compound; space group; system; method; remark; result
tetragonal Pd3AgCu2; P4/mmm; H_i^{×}, 24-atom cell; r²SCAN+SOC; -; mean density of states in a window of roughly ±0.4 eV centred on E_F 0.737 states/eV per atom
InSn2Te4; I-42d; -; HSE06 hybrid DFT; -; mean density of states in a window of roughly ±0.4 eV centred on E_F 0.252 states/eV per atom
Pd7InSb2As2; C2/m; -; optB88-vdW; -; mean density of states in a window of roughly ±0.4 eV centred on E_F 0.348 states/eV per atom
delafossite PdCoO2; R-3m; Rh_Pd, 25% Rh; HSE06 hybrid DFT; -; mean density of states in a window of roughly ±0.4 eV centred on E_F 0.132 states/eV per atom
C15 LaFe2; Fd-3m; neutral Fe vacancy, 24-atom cell; optPBE-vdW; -; "mean density of states in a window of roughly ±0.4 eV centred on E_F 1.198 states/eV per atom; spin polarisation near the Fermi level -45.56 %; total spin magnetic moment of the cell 27.39 μB; largest local magnetic moment (spin contribution) 2.146 μB"
orthorhombic Ti5Ge2Si; Fmmm; Si_Ge^{×}, 32-atom cell; HSE03; -; mean density of states in a window of roughly ±0.4 eV centred on E_F 0.856 states/eV per atom
tetragonal ScNiCu; I4mm; Pd_Cu, 1 in 9; r2SCAN meta-GGA; -; mean density of states in a window of roughly ±0.4 eV centred on E_F 0.682 states/eV per atom
Zr6PdBi2; P31m; Sn substituting for Bi, 1 in 6; MS-B86bl; -; mean density of states in a window of roughly ±0.4 eV centred on E_F 0.786 states/eV per atom
trigonal MgCuAs; P3m1; V_Cu^{×} (10-fold site), 54-atom cell; TM; doubtful: the average over energy may be far from the value at the Fermi level itself, and can even change the other way; mean density of states in a window of roughly ±0.4 eV centred on E_F 0.095 states/eV per atom
In2Ag4BiSb; Amm2; -; r2SCAN meta-GGA; -; mean density of states in a window of roughly ±0.4 eV centred on E_F 0.352 states/eV per atom
orthorhombic La3Ru; Pnma; Zr_La (site 1 of 2), 8.33% Zr; AM05; -; mean density of states in a window of roughly ±0.4 eV centred on E_F 1.172 states/eV per atom
monoclinic PdNb2S6; C2/m; W_Nb, 1 in 6; rVV10; -; mean density of states in a window of roughly ±0.4 eV centred on E_F 0.203 states/eV per atom
MgLaRhSi2; I-4m2; Al substituting for Si, 1 in 10; EV93; -; mean density of states in a window of roughly ±0.4 eV centred on E_F 0.559 states/eV per atom
trigonal Ba2Zn6Sn3; P31m; -; MS0; -; mean density of states in a window of roughly ±0.4 eV centred on E_F 0.260 states/eV per atom
B11 TiAu; -; -; DFT (PBEsol); -; mean density of states in a window of roughly ±0.4 eV centred on E_F 0.586 states/eV per atom
monoclinic Hf4Nb2Al3C3; C2/c; -; r²SCAN+SOC; -; mean density of states in a window of roughly ±0.4 eV centred on E_F 0.332 states/eV per atom
hexagonal Zr6Ga2P; P-62m; -; r2SCAN meta-GGA; -; "mean density of states in a window of roughly ±0.4 eV centred on E_F 0.830 states/eV per atom; Voigt–Reuss–Hill shear modulus 72.06 GPa; Hill-averaged Young's modulus 181.2 GPa; elastic stiffness coefficient c11 215.4 GPa; elastic stiffness coefficient c12 72.28 GPa; elastic stiffness coefficient c13 86.18 GPa"
cubic SrYIr4; F-43m; -; HSE06 hybrid DFT; -; mean density of states in a window of roughly ±0.4 eV centred on E_F 0.575 states/eV per atom
TiTaW2; P4mm; neutral W-on-Ti antisite, 32-atom cell; DFT (PBEsol); -; mean density of states in a window of roughly ±0.4 eV centred on E_F 0.999 states/eV per atom
orthorhombic TaRh6Pt5; Cmmm; Ta_Pt^{×} (site 2 of 3), 36-atom cell; r²SCAN+SOC; -; mean density of states in a window of roughly ±0.4 eV centred on E_F 0.979 states/eV per atom
cubic ZrRhZnIn; F-43m; V_Zn^{×}, 32-atom cell; DFT-LDA; -; mean density of states in a window of roughly ±0.4 eV centred on E_F 0.506 states/eV per atom
hexagonal YNi4Ga6; P-6m2; V_Ni^{×} (8-fold site), 33-atom cell; HSE06 hybrid DFT; -; mean density of states in a window of roughly ±0.4 eV centred on E_F 0.292 states/eV per atom
tetragonal Sc2TiInO; P4/mmm; vanadium substituting for Ti, 1 in 6; DFT (PBEsol); -; "mean density of states in a window of roughly ±0.4 eV centred on E_F 0.765 states/eV per atom; spin polarisation near the Fermi level -3.20 %; total spin magnetic moment of the cell 0.632 μB; largest local magnetic moment (spin contribution) 1.247 μB"
orthorhombic dicalcium cuprate; Immm; Mg_Ca, 1 in 10; DFT (PBEsol); -; mean density of states in a window of roughly ±0.4 eV centred on E_F 0.128 states/eV per atom
rhombohedral NaRuBi2O6; R3; V_Bi^{×} (site 1 of 2), 30-atom cell; r2SCAN meta-GGA; -; mean density of states in a window of roughly ±0.4 eV centred on E_F 0.495 states/eV per atom
hexagonal Sc2NS; P63/mmc; N_S^{×}, 32-atom cell; r2SCAN meta-GGA; -; mean density of states in a window of roughly ±0.4 eV centred on E_F 0.339 states/eV per atom
orthorhombic PuCo2Si2; Fmmm; Co_Pu^{×}, 30-atom cell; GAM; -; "mean density of states in a window of roughly ±0.4 eV centred on E_F 1.479 states/eV per atom; spin polarisation near the Fermi level 16.09 %; total spin magnetic moment of the cell 4.522 μB; largest local magnetic moment (spin contribution) 5.058 μB"
Ta3Ti2VC6; P-1; Sn substituting for Ta (site 2 of 2), 1 in 6; r2SCAN meta-GGA; -; mean density of states in a window of roughly ±0.4 eV centred on E_F 0.381 states/eV per atom
ThPtIn; P-62m; neutral Pt-on-Th antisite, 27-atom cell; r²SCAN+D3(BJ); -; mean density of states in a window of roughly ±0.4 eV centred on E_F 0.523 states/eV per atom
tetragonal Pt3PdNi4; P4mm; -; DFT (PBEsol); -; "mean density of states in a window of roughly ±0.4 eV centred on E_F 1.485 states/eV per atom; spin polarisation near the Fermi level -40.83 %; largest local magnetic moment (spin contribution) 0.816 μB"
Sr2Au4ZnAl3; C222; Pt substituting for Au (site 1 of 3), 1 in 12; EV93; -; mean density of states in a window of roughly ±0.4 eV centred on E_F 0.473 states/eV per atom
hexagonal Nb2GaN; P63/mmc; B_i^{×}, 32-atom cell; vdW-DF2; -; mean density of states in a window of roughly ±0.4 eV centred on E_F 0.488 states/eV per atom